Simulation summary

Compound & Case & Functional & Remark & Result \\
\hline
MoSi$_{2}$(112) surface reaction Si$_{3}$H$_{8}$* → SiH$_{3}$SiH$_{2}$SiH$_{2}$* + H* (tetragonal structure, Si-terminated slab, 16.9 at./nm² of preadsorbed Si) & surface cell area 1.24 nm² & rev-vdW-DF2 & the layer has a lower arrangement that the search missed; the surface itself rearranges; counts from the reactant's rearranged layer & Si-H distance in the transition state (breaking bond) 1.73 Å; magnitude of the transition state's imaginary frequency (rigid slab) 68 cm-1; net Bader charge on the adsorbate in the transition state -0.34 e; zero-point correction to the forward barrier -0.03 eV \\
Si$_{2}$H$_{6}$* + Cl* → SiH$_{3}$SiH$_{2}$* + HCl* on Si-terminated tetragonal WSi$_{2}$(112) & - & rev-vdW-DF2 & a lower path, on which other bonds change too, may exist & Si-H distance in the transition state (breaking bond) 1.80 Å; H-Cl distance in the transition state (forming bond) 1.72 Å; magnitude of the transition state's imaginary frequency (rigid slab) 799 cm-1; net Bader charge on the adsorbate in the transition state -0.39 e; zero-point correction to the forward barrier -0.10 eV \\
surface reaction SiH(ads) → H(ads) + Si(ads) on Si-terminated C54-phase TiSi$_{2}$(111) & - & rev-vdW-DF2 & - & Si-H distance in the transition state (breaking bond) 2.11 Å; magnitude of the transition state's imaginary frequency (rigid slab) 593 cm-1; net Bader charge on the adsorbate in the transition state -0.38 e; zero-point correction to the forward barrier -0.08 eV \\
the reaction cyclo[CH(SiH3)CHCHCHCH]* → cyclo[CH(SiH2)CHCHCHCH]* + H* on Ni-terminated δ-Ni2Si(100) (axes b < a < c) & - & rev-vdW-DF2 & it probably has a faster way to split & Si-H distance in the transition state (breaking bond) 2.08 Å; magnitude of the transition state's imaginary frequency (rigid slab) 356 cm-1; net Bader charge on the adsorbate in the transition state -0.14 e; zero-point correction to the forward barrier -0.04 eV \\
SiH$_{2}$CH$_{2}$CHCH$_{2}$* -> SiHCH$_{2}$CHCH$_{2}$* + H* on PtSi(011) with Si termination, in the b < a < c setting & - & rev-vdW-DF2 & - & Si-H distance in the transition state (breaking bond) 1.99 Å; magnitude of the transition state's imaginary frequency (rigid slab) 79 cm-1; net Bader charge on the adsorbate in the transition state -1.05 e; zero-point correction to the forward barrier -0.07 eV \\
the reaction SiH4* + Cl* → SiH3* + HCl* on Rh(111) precovered with 4.0 Cl per nm² & 1.01 nm² cell & rev-vdW-DF2 & the saddle has no imaginary mode on a rigid slab; a lower path, on which other bonds change too, may exist; DFT didn't follow the whole path & Si-H distance in the transition state (breaking bond) 1.54 Å; H-Cl distance in the transition state (forming bond) 3.08 Å; net Bader charge on the adsorbate in the transition state -0.26 e; zero-point correction to the forward barrier 0.00 eV \\
the reaction SiHF* → SiF* + H* on Co/Si-terminated CoSi(100) & - & rev-vdW-DF2 & - & Si-H distance in the transition state (breaking bond) 2.43 Å; magnitude of the transition state's imaginary frequency (rigid slab) 358 cm-1; net Bader charge on the adsorbate in the transition state 0.15 e; zero-point correction to the forward barrier -0.05 eV \\
cleavage of SiH* to H* + Si* on Ir(211) with a preadsorbed F adlayer of areal density 14.6 nm⁻² & surface cell area 1.09 nm² & rev-vdW-DF2 & the layer has a lower arrangement that the search missed; the layer rearranges into a higher form than its reference, and a lower one may exist; a reactant or product has no intact minimum & Si-H distance in the transition state (breaking bond) 2.66 Å; magnitude of the transition state's imaginary frequency (rigid slab) 438 cm-1; net Bader charge on the adsorbate in the transition state 1.13 e \\
H-transfer step from adsorbed SiH$_{3}$ to the W(110) surface, SiH$_{3}$* → SiH$_{2}$* + H* & - & rev-vdW-DF2 & - & Si-H distance in the transition state (breaking bond) 2.19 Å; magnitude of the transition state's imaginary frequency (rigid slab) 431 cm-1; net Bader charge on the adsorbate in the transition state -0.60 e \\
the reaction Si2H6* → SiH3SiH2* + H* on Mo(110) precovered with 5.3 Cl per nm² & 1.12 nm² cell & rev-vdW-DF2 & - & Si-H distance in the transition state (breaking bond) 1.92 Å; magnitude of the transition state's imaginary frequency (rigid slab) 374 cm-1; net Bader charge on the adsorbate in the transition state -0.77 e; zero-point correction to the forward barrier -0.07 eV \\
dissociation of SiH$_{2}$Cl$_{2}$* into SiHCl$_{2}$* and H* on the Si-terminated HfSi(210) surface (lattice parameters b < c < a) & - & rev-vdW-DF2 & it probably has a faster way to split & Si-H distance in the transition state (breaking bond) 1.95 Å; magnitude of the transition state's imaginary frequency (rigid slab) 352 cm-1; net Bader charge on the adsorbate in the transition state -1.08 e; zero-point correction to the forward barrier -0.08 eV \\
loss of one H atom from adsorbed Si$_{3}$H$_{8}$ to the surface, forming SiH$_{3}$SiH$_{2}$SiH$_{2}$* and H*, on Si-terminated CoSi$_{2}$(111) & - & rev-vdW-DF2 & the saddle is mainly another motion than the bond's breaking & Si-H distance in the transition state (breaking bond) 1.54 Å; magnitude of the transition state's imaginary frequency (rigid slab) 98 cm-1; net Bader charge on the adsorbate in the transition state -0.01 e; zero-point correction to the forward barrier -0.04 eV \\
reaction Si2H6* + Cl* → SiH3SiH2* + HCl* on Sc/Si-terminated ScSi(010) (axes c < a < b) & - & rev-vdW-DF2 & a reactant or product has no intact minimum & Si-H distance in the transition state (breaking bond) 2.68 Å; H-Cl distance in the transition state (forming bond) 1.34 Å; magnitude of the transition state's imaginary frequency (rigid slab) 109 cm-1; net Bader charge on the adsorbate in the transition state -1.62 e; zero-point correction to the forward barrier -0.08 eV \\
SiHF$_{2}$* → SiF$_{2}$* + H* step on the Si-terminated RhSi(011) slab (MnP prototype, axes b < a < c) & - & rev-vdW-DF2 & - & Si-H distance in the transition state (breaking bond) 2.40 Å; magnitude of the transition state's imaginary frequency (rigid slab) 338 cm-1; net Bader charge on the adsorbate in the transition state 0.29 e; zero-point correction to the forward barrier -0.07 eV \\
dissociation of SiH$_{2}$N(C(CH$_{3}$)(NCH$_{3}$))(CH$_{3}$)* into SiHN(C(CH$_{3}$)(NCH$_{3}$))(CH$_{3}$)* and H* on Ru(0001) & - & rev-vdW-DF2 & - & Si-H distance in the transition state (breaking bond) 2.21 Å; magnitude of the transition state's imaginary frequency (rigid slab) 361 cm-1; net Bader charge on the adsorbate in the transition state -0.12 e \\
loss of one H atom from adsorbed SiHI$_{3}$ to the Ni/Si-terminated NiSi(111) surface, leaving SiI$_{3}$* and H* & - & rev-vdW-DF2 & further bonds break past the saddle & Si-H distance in the transition state (breaking bond) 1.61 Å; magnitude of the transition state's imaginary frequency (rigid slab) 90 cm-1; net Bader charge on the adsorbate in the transition state -0.10 e; zero-point correction to the forward barrier -0.01 eV \\
the reaction SiH* → H* + Si* on Si-terminated Mo3Si(110) & - & rev-vdW-DF2 & - & Si-H distance in the transition state (breaking bond) 1.86 Å; magnitude of the transition state's imaginary frequency (rigid slab) 172 cm-1; net Bader charge on the adsorbate in the transition state -0.23 e; zero-point correction to the forward barrier -0.06 eV \\
the reaction SiH2Br2* → SiHBr2* + H* on Si-terminated NbSi2(10-12) & - & rev-vdW-DF2 & it probably has a faster way to split & Si-H distance in the transition state (breaking bond) 1.90 Å; magnitude of the transition state's imaginary frequency (rigid slab) 311 cm-1; net Bader charge on the adsorbate in the transition state -0.70 e \\
dissociation of SiHCl$_{2}$* into SiCl$_{2}$* and H* on the Si-terminated TiSi(210) surface (lattice parameters b < c < a) & - & rev-vdW-DF2 & - & Si-H distance in the transition state (breaking bond) 2.01 Å; magnitude of the transition state's imaginary frequency (rigid slab) 665 cm-1; net Bader charge on the adsorbate in the transition state -0.73 e; zero-point correction to the forward barrier -0.08 eV \\
loss of one H atom from adsorbed SiH$_{2}$N(CH$_{3}$)$_{2}$ to the surface, forming SiHN(CH$_{3}$)$_{2}$* and H*, on Si-terminated NiSi$_{2}$(111) & - & rev-vdW-DF2 & - & Si-H distance in the transition state (breaking bond) 1.67 Å; magnitude of the transition state's imaginary frequency (rigid slab) 249 cm-1; net Bader charge on the adsorbate in the transition state -0.21 e; zero-point correction to the forward barrier -0.09 eV \\
H-transfer step from adsorbed SiH$_{2}$Cl to the Ni(111) surface, SiH$_{2}$Cl* → SiHCl* + H* & - & rev-vdW-DF2 & - & Si-H distance in the transition state (breaking bond) 1.95 Å; magnitude of the transition state's imaginary frequency (rigid slab) 411 cm-1; net Bader charge on the adsorbate in the transition state 0.20 e; zero-point correction to the forward barrier -0.01 eV \\
the reaction SiH3CH3* → SiH2CH3* + H* on Cu(111) & - & rev-vdW-DF2 & - & Si-H distance in the transition state (breaking bond) 1.95 Å; magnitude of the transition state's imaginary frequency (rigid slab) 471 cm-1; net Bader charge on the adsorbate in the transition state -0.04 e; zero-point correction to the forward barrier -0.06 eV \\
SiH$_{3}$CH$_{2}$CHCH$_{2}$* -> SiH$_{2}$CH$_{2}$CHCH$_{2}$* + H* on IrSi(011) with Si termination, in the b < a < c setting & - & rev-vdW-DF2 & it probably has a faster way to split & Si-H distance in the transition state (breaking bond) 1.61 Å; magnitude of the transition state's imaginary frequency (rigid slab) 36 cm-1; net Bader charge on the adsorbate in the transition state -0.60 e; zero-point correction to the forward barrier -0.02 eV \\